An Os interstitial defect (Os_i) in diamond cubic elemental silicon [Fd-3m, #227] (charge 0, spin 1, about Td symmetry, nucleus: Si with 4 Si at 2.35 to 2.36 Å, 4.51 Å from the atom with the most spin, mean of 12 alike) was studied in DD-PBE0 on HSE06 geometries (remark: the isotropic part lacks core polarization), where its ²⁹Si a_iso equals -11.5 MHz and its A_dip(²⁹Si) (A∥ = A_iso + 2A_dip) equals -0.82 MHz.